Task: estimate the optB88-vdW result for the (101) face of BaPbCl4 [P4/mmm] (12.2 Å film).
Answer: calculated Eg^dir 3.392 eV

Task: estimate the DFT-HSE06 result for the (100) surface of CsK2OsO4 [I-4m2] (12.8 Å film).
Answer: electron affinity (EA) 2.84 eV